Simulation summary

HSE predicts that AgO7P2Sr (P2_1/c) has a calculated smallest direct band-gap energy Eg,dir of 2.40 eV.